Computed values

Task: estimate the r2SCAN+rVV10 result for ZrCo2Se3 [C2/m, no. 12] (remark: the magnetic order is undecided).
Answer: largest atomic moment 2.04 μB, magnetisation 0.25 T and size of the spin polarisation at Fermi level 16 %